Calculated properties

- baddeleyite (O$_2$Zr), $\mathrm{v_{O}}$–$\mathrm{Ca_{Zr}}$ center, charge -1, spin 1/2, on the O site with 3 Zr at a mean 2.09 Å, about C1 symmetry, nucleus: Zr with 6 O at 2.04 to 2.26 Å, with the most spin: r2SCAN on HSE06 geometries (remark: hardly checked against measurements for such a metal; much of the isotropic part may be the PAW potential's error; the isotropic part is numerically unsure by about 3 MHz; the orbital term is left out, and may be large; the isotropic part lacks core polarization; in a test radical the isotropic part was over 25% off the all-electron value) isotropic ⁹¹Zr HFCC -94.1 MHz
- HfO$_4$Zr [#7], $\mathrm{H_{i}}$–$\mathrm{Al_{Zr}}$ center, polar orthorhombic phase, Hf and Zr in alternate (001) planes, charge +1, spin 1/2, about C1 symmetry, nucleus: Zr with 7 O at 2.04 to 2.25 Å, 2.04 Å from the atom with the most spin: DD-PBE0 on HSE06 geometries (remark: a lower, rearranged state exists; the isotropic part is numerically unsure by about 3 MHz; the isotropic part lacks core polarization) isotropic ⁹¹Zr HFCC 13.2 MHz
- zircon-type O$_4$SiZr, $\mathrm{N_{O}}$–$\mathrm{N_{O}}$ center, charge +1, spin 1/2, about C1 symmetry, nucleus: Zr with 7 O at 2.10 to 2.29 Å and 1 N at 2.43 Å, 3.3 Å from the atom with the most spin: HSE06 hybrid DFT (remark: a lower, rearranged state exists; the isotropic part is numerically unsure by about 3 MHz; the isotropic part lacks core polarization) isotropic ⁹¹Zr HFCC -28.6 MHz